Relaxed structures from a DFT study of a P vacancy near the interface of Al2O3 on In-terminated InP(001)

They can include metastable forms and reference structures, such as a clean host or a free molecule. Learned potentials proposed many of the starting structures, and made any amorphous part.

A periodic cell (Al58H2In56O98P47, charge -3), relaxed in HSE06:
261
Lattice="11.8136 0 0 0 11.8136 0 0.3338 0.4991 31.6408" pbc="T T T"
In 6.46 5.684 -0.002
O 7.908 10.828 0.124
In 0.534 0.096 0.161
In 8.99 3.103 0.183
In 2.786 3.276 0.315
In 11.414 6.492 0.258
In 6.094 0.022 0.482
In 8.911 9.252 1.038
In 2.933 9.03 1.059
P 4.573 4.764 1.501
P 7.447 1.774 1.729
P 10.248 4.731 1.651
P 7.274 7.51 1.801
P 1.437 1.775 1.886
P 1.382 7.344 1.949
P 10.66 10.758 1.959
P 4.522 10.655 2.061
In 5.87 3.275 3.132
In 9.021 0.37 3.287
In 0.207 3.689 3.335
In 8.842 6.127 3.276
In 2.939 0.405 3.385
In 2.854 5.539 3.406
In 5.922 8.989 3.432
In 0.066 9.057 3.398
P 10.45 1.918 4.697
P 7.361 4.655 4.742
P 4.32 7.502 4.707
P 7.488 10.606 4.703
P 4.409 1.932 4.788
P 10.444 7.469 4.802
P 1.558 10.59 4.819
In 2.81 3.788 6.013
In 0.257 5.625 6.013
In 5.911 0.295 6.12
In 11.862 0.365 6.161
In 8.876 3.196 6.203
In 5.917 6.191 6.19
In 2.989 9.037 6.244
In 8.976 9.091 6.162
P 1.589 1.877 7.569
P 1.44 7.531 7.617
P 10.415 10.622 7.647
P 7.402 1.703 7.684
P 4.513 4.73 7.74
P 10.33 4.661 7.713
P 7.433 7.676 7.66
P 4.47 10.603 7.655
In 2.969 0.319 9.044
In 8.915 0.24 9.114
In 5.961 3.216 9.137
In 11.852 3.182 9.099
In 2.991 6.204 9.116
In 8.901 6.191 9.117
In 5.948 9.142 9.118
In 11.879 9.094 9.068
P 4.46 1.739 10.612
P 10.391 1.712 10.635
P 1.5 4.707 10.609
P 7.44 4.71 10.637
P 4.489 7.643 10.635
P 10.395 7.651 10.624
P 1.506 10.621 10.578
P 7.437 10.59 10.632
In 2.973 3.232 12.04
In 2.958 9.114 12.01
In 11.854 0.234 12.104
In 5.969 0.291 12.055
In 8.938 3.237 12.057
In 5.969 6.172 12.106
In 11.858 6.166 12.096
In 8.906 9.097 12.079
P 7.455 1.786 13.549
P 4.457 10.572 13.464
P 1.495 1.792 13.57
P 4.467 4.671 13.565
P 10.401 4.672 13.617
P 7.488 7.608 13.632
P 1.514 7.669 13.6
P 10.342 10.568 13.604
In 3.024 0.268 14.886
In 5.975 9.187 14.934
In 8.901 0.307 15.03
In 5.933 3.195 15.032
In 2.988 6.137 15.01
In 11.841 3.213 15.133
In 8.948 6.095 15.138
In 11.763 9.05 15.084
P 4.63 1.495 16.44
P 4.598 7.599 16.422
P 1.404 10.756 16.369
P 7.272 10.774 16.457
P 10.39 1.671 16.627
P 7.416 4.591 16.619
P 1.561 4.712 16.582
P 10.489 7.465 16.722
In 2.949 9.12 17.425
In 8.797 9.116 17.514
In 3.031 2.946 17.645
In 6.299 6.437 17.948
In 0.293 0.461 18.149
In 8.811 2.986 18.134
In 6.035 0.353 18.427
In 0.463 6.163 18.444
O 1.493 7.942 18.368
O 7.289 8.1 18.59
O 1.494 2.031 18.776
O 7.755 1.399 19.138
O 4.405 3.3 19.164
H 9.564 4.032 19.288
O 2.697 10.117 19.308
O 8.626 10.211 19.348
O 3.34 5.961 19.685
O 4.32 0.657 19.757
Al 1.324 8.989 19.75
O 5.633 10.229 19.823
O 0.659 4.581 19.905
Al 7.135 9.277 19.913
Al 4.563 4.801 20.009
O 6.032 5.81 19.954
O 11.441 9.341 20.023
O 11.505 11.788 20.071
Al 1.094 2.908 20.238
Al 10.093 10.634 20.322
Al 3.981 10.822 20.325
O 11.691 6.922 20.62
Al 4.354 2.211 20.745
Al 7.934 1.402 20.949
O 11.386 2.45 21.014
O 6.224 2.165 21.119
O 2.243 8.302 21.107
O 2.563 2.909 21.233
Al 3.043 6.773 21.159
O 9.499 0.425 21.327
Al 0.39 5.473 21.393
O 7.132 8.201 21.374
Al 6.161 6.688 21.531
Al 10.951 8.316 21.503
O 4.715 3.988 21.593
O 9.542 9.505 21.586
O 8.507 3.035 21.699
Al 11.348 0.776 21.792
O 3.159 10.624 21.988
Al 10.23 3.23 22.149
Al 6.663 3.646 22.13
O 2.056 5.616 22.134
O 4.502 6.875 22.136
O 7.275 11.938 22.127
O 4.249 1.141 22.339
O 10.877 4.867 22.409
O 1.213 0.879 22.55
O 6.876 5.413 22.545
Al 3.017 4.051 22.601
O 9.842 7.362 22.635
Al 2.134 9.232 22.632
Al 8.446 8.535 22.67
O 0.318 9.018 22.691
Al 5.923 1.039 22.812
Al 8.926 11.493 23.001
Al 2.827 12.11 23.001
O 10.824 11.419 23.176
O 10.94 2.269 23.456
O 6.466 2.636 23.565
Al 10.195 6.003 23.671
O 1.569 3.692 23.774
O 2.857 8.077 23.785
O 8.511 9.951 23.837
O 4.103 4.721 23.879
Al 0.995 2.002 23.97
Al 3.773 6.532 24
O 7.582 7.676 24.012
Al 11.74 10.191 23.983
O 8.797 1.079 24.145
O 1.757 10.302 24.231
Al 7.16 5.996 24.253
O 8.868 5.167 24.44
O 2.752 1.199 24.547
O 6.121 0.393 24.571
O 11.668 6.321 24.617
Al 7.292 1.696 24.788
Al 1.136 5.07 24.89
O 5.282 6.837 24.852
Al 10.236 1.631 25.132
Al 2.364 8.941 25.255
Al 8.14 8.933 25.282
O 12.023 1.386 25.419
Al 4.979 4.516 25.404
O 6.718 4.733 25.409
O 2.564 5.936 25.383
O 10.963 9.545 25.416
O 6.325 9.547 25.563
O 9.42 7.56 25.753
Al 8.465 4.115 25.908
Al 11.328 7.74 25.903
O 10.178 3.321 25.986
Al 3.65 1.365 26.087
O 4.568 2.93 26.126
Al 5.372 8.154 26.062
Al 6.048 11.219 26.062
O 7.803 2.474 26.209
O 1.208 8.294 26.381
O 3.692 8.725 26.36
O 9.688 0.445 26.49
O 1.009 4.252 26.464
O 4.53 11.776 26.72
O 8.553 9.711 26.867
Al 10.238 10.507 26.898
Al 0.718 0.961 27.021
O 4.453 5.299 27.001
Al 2.577 5.063 27.181
O 11.068 6.531 27.242
O 6.533 7.436 27.226
O 2.36 1.412 27.321
Al 11.379 3.583 27.278
Al 9.303 6.642 27.258
O 12.038 11.158 27.255
O 8.607 5.051 27.43
O 6.906 12.069 27.397
Al 8.394 1.271 27.605
Al 2.562 8.067 27.767
Al 4.777 3.608 27.901
O 11.485 1.972 28.038
O 1.878 6.413 28.122
Al 7.606 8.87 28.237
Al 5.533 6.314 28.271
O 3.051 3.765 28.371
O 10.777 9.433 28.407
O 4.124 7.517 28.529
O 4.856 2.022 28.593
O 6.12 4.608 28.621
Al 12.046 6.13 28.638
O 6.007 9.672 28.566
Al 5.371 12.112 28.561
O 8.482 2.673 28.705
O 8.805 7.497 28.651
O 11.664 4.415 28.844
Al 0.384 10.357 28.8
Al 7.849 4.247 28.907
O 1.974 9.503 28.862
Al 3.045 1.886 28.983
O 9.215 12.15 29.055
O 3.676 11.894 29.342
Al 10.687 1.207 29.466
Al 5.142 8.536 29.565
Al 9.953 8.444 29.679
O 8.415 9.575 29.701
O 6.118 7.093 29.897
O 11.42 7.141 29.852
O 11.782 11.675 29.937
Al 3.005 10.466 30.01
Al 8.053 11.234 30.026
O 6.443 12.01 30.037
O 1.663 2.072 30.095
Al 0.574 3.467 30.225
O 8.13 4.831 30.568
O 10.874 2.498 30.724
O 4.15 9.325 30.729
H 4.138 2.842 30.853
O 1.35 4.685 31.184
O 10.334 8.588 31.407
O 2.1 10.78 31.461

A periodic cell (Al58H2In56O98P47, charge -3), relaxed in HSE06:
261
Lattice="11.8136 0 0 0 11.8136 0 0.3338 0.4991 31.6408" pbc="T T T"
In 6.486 5.664 0.007
In 0.532 0.022 0.132
O 7.92 10.787 0.128
In 9.044 3.094 0.245
In 2.781 3.303 0.313
In 11.479 6.337 0.258
In 6.112 11.815 0.469
In 2.943 8.986 1.042
In 8.943 9.197 1.013
P 4.583 4.77 1.513
P 7.433 1.769 1.717
P 1.503 1.656 1.793
P 10.378 4.626 1.799
P 7.328 7.457 1.821
P 1.395 7.311 1.97
P 4.54 10.61 2.025
P 10.659 10.732 1.95
In 5.848 3.242 3.161
In 8.966 0.315 3.257
In 8.884 6.076 3.32
In 3 0.372 3.383
In 0.233 3.234 3.41
In 3.109 5.829 3.418
In 5.989 9.014 3.405
In 0.074 9.053 3.411
P 7.322 4.671 4.75
P 7.466 10.625 4.723
P 10.322 1.81 4.754
P 4.337 1.979 4.787
P 10.431 7.502 4.832
P 4.403 7.652 4.779
P 1.532 10.623 4.811
In 2.23 3.987 5.472
In 5.873 0.373 6.099
In 11.83 0.354 6.219
In 8.84 3.247 6.223
In 8.924 9.098 6.194
In 0.251 5.97 6.288
In 5.843 6.149 6.251
In 2.981 9.15 6.273
P 1.543 1.965 7.485
P 4.242 4.639 7.524
P 7.347 1.771 7.691
P 10.287 4.732 7.731
P 7.368 7.683 7.674
P 10.342 10.641 7.678
P 4.458 10.695 7.676
P 1.475 7.731 7.766
In 2.906 0.425 9.008
In 5.805 3.314 9.033
In 8.849 0.3 9.122
In 11.822 3.211 9.072
In 2.999 6.185 9.085
In 5.904 9.184 9.123
In 8.834 6.223 9.151
In 11.81 9.207 9.171
P 4.415 1.8 10.596
P 10.347 1.763 10.627
P 1.458 4.745 10.594
P 7.337 4.733 10.606
P 4.449 7.668 10.623
P 10.344 7.684 10.648
P 7.394 10.628 10.637
P 1.481 10.723 10.604
In 5.918 0.34 12.037
In 2.93 3.276 12.032
In 8.866 3.279 12.028
In 2.918 9.152 11.992
In 11.807 0.306 12.122
In 5.927 6.215 12.108
In 11.824 6.194 12.096
In 8.86 9.14 12.093
P 7.414 1.818 13.541
P 4.422 10.606 13.452
P 1.464 1.843 13.583
P 4.428 4.708 13.565
P 10.35 4.699 13.602
P 7.451 7.641 13.639
P 1.482 7.704 13.592
P 10.308 10.611 13.609
In 2.991 0.3 14.88
In 5.937 9.223 14.93
In 8.864 0.348 15.03
In 5.898 3.229 15.025
In 2.955 6.172 15.009
In 11.8 3.255 15.132
In 8.918 6.124 15.137
In 11.732 9.082 15.076
P 4.609 1.518 16.433
P 4.576 7.625 16.42
P 1.38 10.779 16.366
P 7.249 10.797 16.46
P 10.364 1.702 16.628
P 7.389 4.612 16.618
P 1.535 4.738 16.584
P 10.47 7.489 16.718
In 2.926 9.142 17.418
In 8.776 9.134 17.509
In 3.017 2.971 17.641
In 6.276 6.458 17.946
In 0.272 0.483 18.141
In 8.789 3.013 18.138
In 6.028 0.373 18.418
In 0.444 6.178 18.449
O 1.488 7.95 18.372
O 7.278 8.11 18.593
O 1.489 2.04 18.772
O 7.755 1.407 19.141
O 4.406 3.297 19.162
H 9.536 4.059 19.297
O 2.697 10.122 19.312
O 8.628 10.21 19.356
O 3.356 5.958 19.686
O 4.326 0.654 19.757
Al 1.332 8.993 19.758
O 5.634 10.221 19.842
O 0.666 4.583 19.908
Al 7.135 9.277 19.924
Al 4.577 4.796 20.008
O 6.044 5.807 19.955
O 11.45 9.341 20.039
O 11.504 11.789 20.065
Al 1.098 2.91 20.238
Al 10.099 10.63 20.324
Al 3.988 10.817 20.326
O 11.691 6.918 20.624
Al 4.359 2.207 20.743
Al 7.942 1.395 20.951
O 11.393 2.447 21.016
O 6.231 2.158 21.127
O 2.253 8.294 21.109
O 2.57 2.903 21.232
Al 3.056 6.767 21.16
O 9.507 0.421 21.334
Al 0.399 5.47 21.396
O 7.144 8.194 21.383
Al 6.174 6.679 21.533
Al 10.96 8.315 21.51
O 4.724 3.983 21.592
O 9.549 9.505 21.596
O 8.515 3.027 21.707
Al 11.356 0.771 21.792
O 3.169 10.615 21.99
Al 6.675 3.638 22.135
O 2.068 5.609 22.136
O 4.515 6.863 22.141
O 7.285 11.93 22.131
Al 10.239 3.224 22.152
O 4.256 1.135 22.338
O 10.888 4.86 22.414
O 1.224 0.87 22.549
Al 3.03 4.043 22.598
O 6.888 5.405 22.551
O 9.855 7.358 22.643
Al 2.148 9.22 22.635
Al 8.457 8.529 22.678
O 0.332 9.009 22.698
Al 5.931 1.033 22.81
Al 8.937 11.481 23.003
Al 2.837 12.1 22.999
O 10.837 11.411 23.181
O 10.952 2.258 23.456
O 6.473 2.629 23.572
Al 10.209 5.997 23.677
O 1.585 3.681 23.773
O 2.875 8.064 23.787
O 8.526 9.942 23.849
O 4.121 4.705 23.881
Al 1.006 1.992 23.968
Al 3.799 6.52 24
O 7.603 7.666 24.023
Al 11.755 10.183 23.988
O 8.805 1.067 24.149
O 1.774 10.291 24.235
Al 7.173 5.988 24.26
O 8.886 5.158 24.448
O 2.765 1.184 24.547
O 11.69 6.311 24.615
O 6.126 12.197 24.573
Al 7.301 1.685 24.792
Al 1.155 5.059 24.887
O 5.308 6.826 24.851
Al 10.25 1.611 25.128
Al 2.388 8.931 25.254
Al 8.165 8.919 25.293
O 12.038 1.369 25.418
Al 5.005 4.48 25.397
O 6.739 4.715 25.411
O 2.588 5.919 25.386
O 10.984 9.53 25.422
O 6.352 9.533 25.577
O 9.446 7.543 25.757
Al 8.483 4.098 25.911
Al 11.354 7.726 25.901
O 10.194 3.3 25.981
Al 3.666 1.342 26.082
O 4.595 2.9 26.127
Al 5.402 8.136 26.069
Al 6.063 11.206 26.061
O 7.816 2.458 26.217
O 1.235 8.276 26.378
O 3.719 8.711 26.356
O 9.707 0.423 26.489
O 1.028 4.237 26.458
O 4.546 11.757 26.728
O 8.584 9.686 26.885
Al 10.261 10.485 26.908
Al 0.731 0.94 27.018
O 4.491 5.272 26.996
Al 2.607 5.044 27.167
O 11.098 6.514 27.238
O 6.574 7.408 27.222
O 2.375 1.389 27.317
Al 11.398 3.562 27.269
Al 9.332 6.617 27.258
O 12.054 11.136 27.257
O 8.639 5.026 27.438
O 6.92 12.055 27.395
Al 8.414 1.248 27.602
Al 2.595 8.044 27.756
Al 4.808 3.589 27.901
O 11.499 1.953 28.035
O 1.914 6.391 28.116
Al 5.575 6.283 28.262
Al 7.653 8.836 28.255
O 3.076 3.748 28.353
O 10.814 9.395 28.425
O 4.165 7.491 28.512
O 4.873 2.009 28.608
O 6.162 4.579 28.624
Al 12.082 6.102 28.624
O 6.06 9.635 28.583
Al 5.389 12.104 28.562
O 8.534 2.647 28.71
O 8.845 7.459 28.663
O 11.685 4.392 28.834
O 2.007 9.481 28.842
Al 0.413 10.333 28.798
Al 7.895 4.22 28.926
Al 3.058 1.878 28.969
O 9.227 12.113 29.051
O 3.695 11.877 29.348
Al 10.682 1.203 29.458
Al 5.178 8.5 29.562
Al 10.003 8.389 29.7
O 8.465 9.534 29.726
O 6.149 7.056 29.897
O 11.466 7.088 29.862
O 11.791 11.666 29.92
Al 3.037 10.432 29.994
Al 8.073 11.193 30.028
O 6.467 11.984 30.029
O 1.69 2.081 30.086
Al 0.58 3.451 30.221
O 8.178 4.803 30.6
O 10.888 2.485 30.726
O 4.175 9.288 30.717
H 4.167 2.967 30.819
O 1.315 4.703 31.189
O 10.364 8.474 31.438
O 2.094 10.704 31.429

A periodic cell (Al58H2In56O98P47, charge +2, net moment 1 μB), relaxed in HSE06:
261
Lattice="11.8136 0 0 0 11.8136 0 0.3338 0.4991 31.6408" pbc="T T T"
In 0.398 0.103 0.003
In 6.49 5.625 0.011
O 7.543 10.596 0.015
In 2.672 3.215 0.141
In 11.599 6.156 0.138
In 8.95 2.985 0.162
In 5.957 0.039 0.339
In 8.832 9.11 0.59
In 2.883 9.12 0.949
P 4.524 4.615 1.481
P 7.375 1.688 1.682
P 10.25 4.617 1.7
P 7.316 7.415 1.741
P 10.521 10.665 1.719
P 1.526 1.641 1.799
P 1.382 7.347 1.862
P 4.502 10.64 2.033
In 11.517 2.853 2.94
In 3.39 6.275 2.958
In 8.904 0.176 3.145
In 5.896 3.198 3.139
In 11.799 9.097 3.236
In 8.809 6.053 3.259
In 5.986 8.984 3.287
In 2.938 0.28 3.413
P 4.475 1.781 4.738
P 7.342 4.604 4.725
P 10.342 7.557 4.682
P 7.454 10.534 4.686
P 10.287 1.67 4.761
P 4.452 7.59 4.797
P 1.472 10.523 4.758
In 5.95 0.216 6.176
In 11.822 0.207 6.216
In 2.989 3.216 6.239
In 8.818 3.167 6.212
In 5.953 6.098 6.247
In 2.953 9.101 6.235
In 8.896 9.077 6.209
In 11.654 6.297 6.422
P 1.49 1.715 7.652
P 7.401 1.67 7.695
P 10.33 4.603 7.7
P 4.452 4.67 7.712
P 1.527 7.61 7.726
P 7.417 7.611 7.68
P 10.359 10.547 7.687
P 4.468 10.563 7.662
In 2.991 0.234 9.151
In 8.893 0.21 9.186
In 5.937 3.163 9.18
In 11.854 3.159 9.195
In 2.993 6.116 9.22
In 8.876 6.146 9.193
In 5.935 9.09 9.171
In 11.825 9.105 9.206
P 4.45 1.706 10.633
P 10.376 1.685 10.647
P 1.483 4.67 10.649
P 7.413 4.66 10.636
P 4.479 7.598 10.645
P 1.499 10.588 10.63
P 7.415 10.551 10.641
P 10.376 7.596 10.653
In 5.966 0.256 12.113
In 2.973 3.195 12.108
In 8.919 3.203 12.111
In 2.957 9.066 12.08
In 8.887 9.071 12.129
In 11.843 0.222 12.173
In 5.969 6.142 12.159
In 11.844 6.137 12.177
P 4.453 10.544 13.477
P 1.488 1.769 13.592
P 7.444 1.756 13.565
P 4.466 4.647 13.577
P 10.382 4.64 13.632
P 1.505 7.639 13.623
P 7.478 7.581 13.642
P 10.334 10.544 13.609
In 3.025 0.244 14.924
In 2.996 6.117 15.05
In 5.979 9.172 14.975
In 8.904 0.287 15.07
In 5.932 3.176 15.076
In 11.759 9.04 15.126
In 11.834 3.194 15.18
In 8.942 6.074 15.178
P 4.634 1.471 16.448
P 4.597 7.588 16.432
P 1.402 10.742 16.377
P 7.279 10.758 16.47
P 10.394 1.649 16.64
P 7.414 4.581 16.632
P 1.561 4.697 16.585
P 10.483 7.453 16.728
In 2.951 9.108 17.452
In 8.807 9.11 17.556
In 3.041 2.933 17.656
In 6.31 6.441 17.965
In 0.311 0.448 18.18
In 8.821 2.976 18.156
O 1.471 7.949 18.364
In 6.041 0.34 18.466
In 0.468 6.163 18.455
O 7.277 8.112 18.605
O 1.495 2.038 18.772
O 7.767 1.391 19.14
O 4.421 3.313 19.15
H 9.595 4.055 19.26
O 2.674 10.128 19.303
O 8.621 10.215 19.371
O 4.307 0.673 19.744
O 3.373 5.992 19.669
Al 1.296 8.989 19.757
O 5.628 10.255 19.812
O 0.686 4.603 19.9
Al 7.125 9.293 19.932
Al 4.579 4.813 19.997
O 6.055 5.816 19.959
O 11.406 9.343 20.017
O 11.51 11.789 20.088
Al 1.103 2.922 20.234
Al 10.086 10.651 20.34
Al 3.962 10.839 20.316
O 11.706 6.948 20.634
Al 4.356 2.225 20.735
Al 7.948 1.406 20.954
O 11.389 2.467 20.993
O 6.232 2.16 21.117
Al 3.07 6.804 21.141
O 2.251 8.321 21.102
O 2.577 2.937 21.224
O 9.508 0.443 21.343
Al 0.428 5.498 21.389
O 7.138 8.227 21.398
Al 6.183 6.704 21.528
Al 10.942 8.338 21.514
O 4.743 4.004 21.579
O 9.544 9.556 21.642
O 8.512 3.054 21.678
Al 11.343 0.802 21.798
O 3.157 10.649 21.979
Al 10.236 3.253 22.116
Al 6.673 3.662 22.104
O 2.092 5.647 22.13
O 4.526 6.916 22.14
O 7.285 11.945 22.138
O 4.25 1.167 22.329
O 10.909 4.88 22.39
O 1.209 0.901 22.539
O 6.915 5.429 22.536
Al 3.046 4.075 22.588
O 9.83 7.382 22.648
Al 2.14 9.257 22.619
Al 8.439 8.565 22.704
O 0.324 9.052 22.686
Al 5.929 1.074 22.781
Al 8.924 11.496 23.012
Al 2.826 12.14 22.979
O 10.816 11.465 23.228
O 10.938 2.285 23.431
O 6.483 2.672 23.555
Al 10.248 6.011 23.636
O 1.582 3.723 23.764
O 4.129 4.773 23.846
O 2.869 8.108 23.786
Al 0.996 2.037 23.943
Al 3.796 6.575 23.939
O 8.503 9.968 23.894
Al 11.754 10.222 23.975
O 7.564 7.691 24.06
O 8.776 1.092 24.169
Al 7.287 5.974 24.213
O 1.77 10.34 24.227
O 8.939 5.165 24.437
O 2.744 1.26 24.517
O 6.088 0.44 24.556
O 11.712 6.36 24.585
Al 7.275 1.733 24.787
Al 1.163 5.093 24.868
O 5.238 6.804 24.939
Al 10.248 1.616 25.082
Al 2.392 8.991 25.241
Al 8.155 8.942 25.329
O 12.026 1.439 25.413
Al 5.003 4.71 25.39
O 6.77 4.782 25.416
O 2.609 5.922 25.397
O 10.984 9.551 25.411
O 6.335 9.58 25.653
O 9.436 7.566 25.774
Al 8.478 4.098 25.887
Al 11.372 7.767 25.866
Al 3.626 1.499 26.029
O 10.159 3.291 25.959
Al 5.989 11.271 26.011
O 4.526 3.088 26.123
Al 5.396 8.157 26.087
O 7.755 2.475 26.264
O 1.254 8.32 26.375
O 3.729 8.8 26.357
O 9.703 0.438 26.502
O 1.001 4.307 26.468
O 4.503 11.908 26.716
Al 10.279 10.493 26.886
Al 0.7 0.998 27.006
O 8.616 9.675 26.955
Al 2.619 5.118 27.122
O 4.507 5.41 27.079
Al 11.366 3.586 27.223
O 11.137 6.519 27.176
Al 9.383 6.584 27.226
O 12.048 11.186 27.23
O 2.332 1.52 27.286
O 6.592 7.523 27.33
O 8.678 4.998 27.434
O 6.847 12.064 27.382
Al 8.369 1.208 27.568
Al 2.621 8.14 27.747
Al 4.791 3.724 27.875
O 11.485 2.005 28.069
O 1.997 6.462 28.112
Al 5.581 6.358 28.311
Al 7.837 8.743 28.323
O 3.046 3.858 28.388
O 10.892 9.355 28.394
Al 5.309 0.494 28.47
Al 0.343 6.113 28.508
O 4.236 7.7 28.536
O 4.83 2.168 28.61
O 6.207 4.627 28.625
O 8.956 7.368 28.7
O 8.701 2.613 28.753
O 11.639 4.439 28.805
O 2.011 9.574 28.838
Al 0.403 10.395 28.763
Al 3.014 1.996 28.901
Al 7.928 4.187 28.883
O 6.466 9.7 29.012
O 9.035 12.011 29.031
O 3.635 12.012 29.289
Al 10.434 1.244 29.359
Al 10.188 8.295 29.687
Al 5.267 8.59 29.656
O 11.639 7.091 29.793
O 8.741 9.447 29.889
Al 3.026 10.555 29.931
Al 7.762 10.983 29.855
O 11.672 11.742 29.855
O 6.332 12.144 29.949
O 6.08 7.045 30.002
Al 0.476 3.454 30.132
O 1.719 2.185 30.156
O 8.121 4.749 30.613
O 10.84 2.453 30.731
O 4.194 9.457 30.705
H 4.295 2.936 30.907
O 1.202 4.684 31.203
O 2.07 10.852 31.38
O 10.466 8.233 31.486
